Calculated properties

InYBi2O6 (Pc, No. 7), +2.4% biaxial strain in the (001) plane, other dimensions held
functional: r2SCAN meta-GGA
average nearest-neighbor distance: 2.196 Å
shortest In nearest-neighbour distance: 2.169 Å
distance from indium to the furthest atom in its first coordination sphere: 2.284 Å

D019 Ir3W, +1.6% biaxial strain in the (11-20) plane, other dimensions held
functional: r2SCAN meta-GGA
average nearest-neighbor distance: 2.751 Å
shortest W nearest-neighbour distance: 2.753 Å
distance from tungsten to the furthest atom in its first coordination sphere: 2.796 Å